First-principles data

crystal & symmetry & theory & result \\
\hline
yttrium iron gallium carbide Y2Fe2Ga2C & C2/m, no. 12 & r2SCAN meta-GGA & Fe–C nearest-neighbor distance 1.87 angstrom; Fe–Ga nearest-neighbor distance 2.47 angstrom; Y–C nearest-neighbor distance 2.52 angstrom \\
intermetallic Sc2PtGa8 & P4/mmm, no. 123 & r2SCAN meta-GGA & reflectance (λ = 450 nm) 62 %; reflectance (λ = 550 nm) 63 %; reflectance (λ = 633 nm) 62 %; reflectance (λ = 650 nm) 62 % \\
W2C & Pbcn & r2SCAN meta-GGA & average interband contribution to Im(ε) in the 800–2500 nm range 50 \\
Tl3Ce3InS8 & R-3m & r2SCAN+rVV10 & bare plasma frequency ω_pl 0.15 eV; square root of the mean-square Fermi velocity 0.12 ×10⁵ m/s; ρ·λ 343 ×10⁻¹⁶ Ω m²; minimum plasma energy ħω_p 0.05 eV; highest plasma frequency ω_p in any direction 0.17 eV; figure of merit ρλ along the optimal transport axis 254 ×10⁻¹⁶ Ω m² \\
boron subarsenide (B6As) & - & r2SCAN shifted to the HSE06 gap & static refractive index n(0) 2.69; high-frequency relative permittivity 7.22; refractive index n (λ = 589 nm) 2.79; long-wavelength Δn 0.074; birefringence at a wavelength of 589 nm 0.095; Abbe number 24 \\
lanthanum iridium silicide LaIrSi2 & Cmcm, no. 63 & r2SCAN meta-GGA & number of 5d electrons per lanthanum atom in filled states 2.2; occupied La 5d band center relative to the Fermi level -2.71 eV; number of 4f electrons per lanthanum atom in filled states 0.2; occupied La 4f band center relative to the Fermi level -1.94 eV; number of 5d electrons per iridium atom in filled states 8.1; occupied Ir 5d band center relative to the Fermi level -3.19 eV \\
Ba2Sr6Ir & Fm-3m & r2SCAN meta-GGA & net magnetic moment μ 0.06 Bohr magnetons per atom \\
yttrium oxytungstate & P42/mnm, no. 136 & r2SCAN meta-GGA & average Bader volume per Y atom 12.6 Å3; average Bader volume per W atom 8.6 Å3; average Bader volume per O atom 14.7 Å3 \\
rubidium vanadium telluride Rb2VTe3 & P-1, no. 2 & r2SCAN+rVV10 & calculated band gap 0.73 eV \\
intermetallic IrAgZn4 & C2/m, no. 12 & r2SCAN meta-GGA & hyperbolic window width 0.00 eV; average interband contribution to Im(ε) in the 800–2500 nm range 32 \\
sodium calcium indium bromide NaCaInBr6 & P-31c, no. 163 & r2SCAN+rVV10 & average Bader charge of Na 0.88 e; average Bader charge of Ca 1.56 e; average Bader charge of In 1.55 e; average Bader charge of Br -0.67 e \\
Sr2MgZn2Sn2(PO4)4 & P1, no. 1 & r2SCAN meta-GGA & E above hull 112 meV/atom; cohesive energy 5.11 eV atom⁻¹; volumetric mass density 3.93 g/cc; ΔE_f with SOC -2.380 eV atom⁻¹ \\